Simulation summary

Si(111):H (1 H per top Si) after H → Br exchange at 2.6 sites/nm², recoil ejection of SiBr from the surface, 1.15 nm² cell, 0 K, initial velocity along the outward normal given to the whole SiBr unit, which is anchored by 3 Si-Si bonds and whose Si sits 2.25 Å below the top atom by r²SCAN molecular dynamics (remark: not checked against measurements; it's so stretched that it may come apart) => outward E_kin of SiBr after escape (estimate for 18.73 eV recoil) 7.97 eV